According to ωB97M-V//r²SCAN+rVV10, the reaction N-H* + Hf(NMe2)4 → N-Hf(NMe2)3* + HNMe2 (Hf(NMe2)4 = tetrakis(dimethylamido)hafnium) at a full inhibitor layer of HCOOH (bound by HCOOH + NH2* → CHO2* + NH3; 4.3 per nm²), less one molecule per cell, on amorphous Si₃N₄, surface groups: 4.3 NH₂/nm² + 4.3 NH/nm² (surface cell area 1.16 nm²) (remark: not checked against measurements; an unconfirmed saddle; its edge-sharing tetrahedra may be unusually reactive; one patch of a glass that a learned potential made; the slab has a lower form) has an E_TS relative to the separated reactants of -0.53 eV, an activation energy from the adsorbed state of 0.68 eV and an E_TS(inhibited) − E_TS(uninhibited), each at its best site of 0.46 eV.